{"formula": "Sr2Rh4Sn3Sb", "sg": "C222", "case": "point defect Pb_Sn (5-fold site), 1 in 9", "xc": "PBEsol", "energy of substitution [eV]": 0.90}
{"formula": "TaNb2Mo3", "sg": "Cmm2", "case": "Zr substituting for Ta, 1 in 4", "xc": "SCAN+rVV10", "remark": "doubtful: it includes the strain energy of another functional's geometry", "energy of substitution [eV]": 0.70}
{"formula": "MoNi9Al2", "sg": "P4/mmm", "case": "Fe substituting for Ni (site 3 of 4), 1 in 36", "xc": "r2SCAN", "D(E) averaged from about 0.4 eV below to about 0.4 eV above E_F [states/eV per atom]": 0.640, "degree of spin polarisation around E_F [%]": -9.94, "total spin moment per cell [μ_B]": 3.384, "highest spin magnetic moment among all atomic sites [μ_B]": 2.917}
{"formula": "HgAlSCl", "sg": "P3m1", "case": "(11-20) surface plane, 3.6 Å film", "xc": "PBEsol", "surface energy γ [J m⁻²]": 0.16}
{"formula": "AgIn2AsSe2", "sg": "I-4m2", "case": "(100) surface plane, 4.3 Å film", "xc": "HISS+SOC", "E_vac − E_CBM [eV]": 3.97}
{"formula": "CuHfP2", "sg": "P4/nmm", "case": "point defect Co_Cu, 1 in 8", "xc": "r2SCAN", "cell parameter a [Å]": 3.576, "c lattice constant [Å]": 9.172, "⟨d_NN⟩ (dopant site, 8-fold coordination) [Å]": 2.441, "ΔV/V (per-atom volumes) [%]": -0.952}
{"formula": "MgSc2Pd4Sn", "sg": "R-3m", "case": "(11-20) surface, 9.1 Å film", "xc": "HSE06", "vacuum work function [eV]": 3.87}
{"formula": "La2Ni2Ga", "sg": "P4/mbm", "case": "(100) surface plane, 7.2 Å film", "xc": "PBEsol", "D(E) averaged from about 0.2 eV below to about 0.2 eV above E_F [states/eV per atom]": 0.669}